Calculated properties

2H-MoTe2 (P63/mmc) with S on 2.08% of the Te sites (5.4×10²⁰ cm⁻³), bulk layered crystal, periodic array of neutral dopants, at the undoped r2SCAN+rVV10 lattice, no spin-orbit coupling by r2SCAN on r2SCAN+rVV10 geometries (remark: not checked against measurements) → zone-folding-corrected conduction-band group velocity relative to the undoped band's, at the Fermi level that one electron per dopant would give 0.98, conduction-band unfolding weight at the nominal Fermi energy for one electron per impurity 87 %, fraction of conduction-band weight on sulfur at the level one electron per dopant would fill to 0.3 %, pre-doping CB weight on the replaced atom at EF for 1 e⁻ per dopant 0.5 %